Calculated properties

Crystal & Symmetry & System & Theory & Remark & Surface energy γ [J m⁻²] \\
\hline
(112̄0)-oriented MgZnSSe surface & P3m1, No. 156 & 4.0 Å thin film & RPBE+D3 & doubtful: it includes the strain energy of another functional's geometry & 0.44 \\